We ran ωB97X-D3(BJ) on gaseous Co(CO)(NO)(SMe2)⁻ (doublet, anion of: carbonyl(dimethyl sulfide)(nitrosyl)cobalt) and found that its Hirshfeld spin population on the nitrosyl ligand is 1.47 and its Hirshfeld spin population on the dimethyl sulfide ligand is 0.05. When gaseous Co(CO)(NO)(OH2)⁺ (doublet, cation of: aqua(carbonyl)(nitrosyl)cobalt) is calculated with ωB97X-D3(BJ), the Hirshfeld spin population on the nitrosyl ligand is -0.87 and the Hirshfeld spin population on the aqua ligand is 0.02.